DFT results

trigonal Si5Sn (P3m1), biaxial ε∥ = -1.2%, (0001) plane / PBEsol / softest optical mode frequency at q = 0 (negative if unstable) 64.36 cm-1
tetragonal BeLiP (P4/nmm), biaxial ε∥ = +0.5%, (001) plane / PBE / softest optical mode frequency at q = 0 (negative if unstable) 191.2 cm-1 / ε∞ (isotropic average) 8.281 / directionally averaged long-wavelength refractive index 2.878
cubic Cd4LaSr (F-43m) / PET-MAD-S 1.6 (machine-learned potential) / softest optical mode frequency at q = 0 (negative if unstable) 71.18 cm-1
AgH4InO4 (P2/m) / SevenNet-l3i5+D3(BJ) (machine-learned potential) / softest optical mode frequency at q = 0 (negative if unstable) -190.7 cm-1